[PBEsol] ordered Cd0.5Hg0.5Te, thin film exposing the (001) face, around 12 Å in thickness, indices relative to the ordered structure's axes, outermost Te exchanged for S: mean NN distance = 2.671 Å, distance between the outermost atomic planes = 9.037 Å, shortest interatomic distance between a substituted site and the remainder of the film = 2.546 Å